Task: estimate the rev-vdW-DF2 result for the reaction Ti(N(CH3)2)N* → TiN* + N(CH3)2* on N/Ti-terminated TiN(100).
Answer: TS Ti···N distance (bond cleavage) 2.96 Å, imaginary frequency of the transition state (magnitude, rigid slab) 133 cm-1, net Bader charge of the adsorbate at the transition state -0.55 e and ZPE difference between transition state and initial state -0.04 eV